First-principles data

In2GaSb3 [P3m1], neutral Ga on the In site (site 1 of 2), 24 atoms per supercell by PBE => mean outward shift of the defect site's first shell of neighbours -0.119 Å, largest shift of a host atom 0.134 Å
Mg3Cd3SeTe5 [P3m1], neutral Cd-on-Mg antisite (site 1 of 3), 36-atom cell by r2SCAN => mean outward shift of the defect site's first shell of neighbours 0.043 Å, largest shift of a host atom 0.057 Å
ordered Hf0.75Zr0.25Se1.5Te0.5 [Pm], neutral Se monovacancy (site 1 of 6), 24 atoms per supercell by PBE+D3(BJ) => mean outward shift of the defect site's first shell of neighbours 0.061 Å, largest shift of a host atom 0.080 Å
V2CoNiSi2 [R3m], neutral vanadium on the Si site (next to 1 Co and 3 Ni), 24 atoms per supercell by PBEsol => mean outward shift of the defect site's first shell of neighbours 0.083 Å, largest shift of a host atom 0.113 Å
TiMoN2 [P-6m2], neutral Ti monovacancy, 36 atoms per supercell by LDA => mean outward shift of the defect site's first shell of neighbours 0.084 Å, largest shift of a host atom 0.087 Å
Hf3TiN4 [Pm-3m], neutral Hf vacancy, 32-atom cell by r2SCAN => mean outward shift of the defect site's first shell of neighbours 0.049 Å, largest shift of a host atom 0.093 Å
ordered Sc0.75Al0.25N [C2/m], neutral Al monovacancy, 32 atoms per supercell by r2SCAN => mean outward shift of the defect site's first shell of neighbours 0.180 Å, largest shift of a host atom 0.187 Å
Mg2CdZn3O6 [P3m1], neutral Zn on the Cd site, 48 atoms per supercell by PBEsol => mean outward shift of the defect site's first shell of neighbours -0.105 Å, largest shift of a host atom 0.115 Å
TaMoS2Se2 [P-6m2], neutral Ta monovacancy, 24 atoms per supercell by PBE+D3(BJ) => mean outward shift of the defect site's first shell of neighbours 0.042 Å, largest shift of a host atom 0.077 Å
rutile VO2 [P42/mnm], neutral O monovacancy, 24 atoms per supercell by PBEsol => mean outward shift of the defect site's first shell of neighbours 0.324 Å, largest shift of a host atom 0.383 Å
Ti2Mo2C3 [R3m], neutral Mo on the Ti site (site 2 of 2), 28 atoms per supercell by PBEsol => mean outward shift of the defect site's first shell of neighbours 0.008 Å, largest shift of a host atom 0.028 Å
Te5Se7 [P1], neutral Se vacancy (site 5 of 7), 36-atom cell by PBEsol => mean outward shift of the defect site's first shell of neighbours -0.192 Å, largest shift of a host atom 0.449 Å
Pt2Ni2GeSi3 [Pm], neutral Si vacancy (next to 2 Ni, 4 Pt and 2 Si), 32-atom cell by PBEsol => mean outward shift of the defect site's first shell of neighbours -0.037 Å, largest shift of a host atom 0.151 Å
Al4B2As3Sb3 [P3m1], neutral As monovacancy (next to 1 Al and 3 B), 36 atoms per supercell by PBEsol => mean outward shift of the defect site's first shell of neighbours 0.216 Å, largest shift of a host atom 1.093 Å
BaMg4Si3 [P4/mmm], neutral Ba vacancy, 32-atom cell by PBEsol => mean outward shift of the defect site's first shell of neighbours -0.039 Å, largest shift of a host atom 0.103 Å
ordered W0.5Mo0.5STe [P3m1], neutral Mo on the Te site (next to 3 Mo), 24 atoms per supercell by rev-vdW-DF2 => mean outward shift of the defect site's first shell of neighbours -0.071 Å, largest shift of a host atom 0.096 Å
ordered W0.5Mo0.5S1.25Se0.75 [P3m1], neutral S monovacancy (site 4 of 5), 36 atoms per supercell by r2SCAN+D3(BJ) => mean outward shift of the defect site's first shell of neighbours -0.047 Å, largest shift of a host atom 0.048 Å
Cu [I4/mmm], neutral Cu vacancy, under -0.8% of biaxial strain in the (001) plane, 27-atom cell by PBE => mean outward shift of the defect site's first shell of neighbours -0.026 Å, largest shift of a host atom 0.032 Å
TiWMoC2 [R3m], neutral C vacancy (next to 3 Mo and 3 W), 35-atom cell by r2SCAN => mean outward shift of the defect site's first shell of neighbours -0.056 Å, largest shift of a host atom 0.089 Å
La3Al2GaO9 [P-3m1], neutral La monovacancy (site 1 of 2), 45 atoms per supercell by PBE => mean outward shift of the defect site's first shell of neighbours 0.122 Å, largest shift of a host atom 0.141 Å
ZrSnS2Te2 [P3m1], neutral Sn on the S site (next to 3 Zr), 24 atoms per supercell by PBE+D3(BJ) => mean outward shift of the defect site's first shell of neighbours 0.101 Å, largest shift of a host atom 0.198 Å
Ga6PAs2Sb3 [Pm], neutral Ga monovacancy (site 2 of 6), 24 atoms per supercell by PBEsol => mean outward shift of the defect site's first shell of neighbours -0.343 Å, largest shift of a host atom 0.404 Å
AgCd [Pm-3m], neutral Cd monovacancy, 32 atoms per supercell by r2SCAN => mean outward shift of the defect site's first shell of neighbours -0.118 Å, largest shift of a host atom 0.118 Å
ordered Hf0.5Zr0.5O2 [P-4m2], neutral Zr monovacancy, 24 atoms per supercell by PBEsol => mean outward shift of the defect site's first shell of neighbours 0.057 Å, largest shift of a host atom 0.291 Å